Calculated properties

| Compound | Space group | System | Method | Ionization potential [eV] |
|---|---|---|---|---|
| half-Heusler ScPdSb | F-43m | (110) surface, 8.9 Å film | WC | 3.69 |
| Al1 B1 N2 | Pmc21, no. 26 | (010) face, 5.0 Å film | GGA-PBE | 5.16 |
| diamond (C) | - | (111) face, 16.4 Å film, hydrogen-capped | r²SCAN | 3.51 |
| rutile CrO2 | P42/mnm | (001) surface, 5.8 Å film | GGA-PBEsol | 6.16 |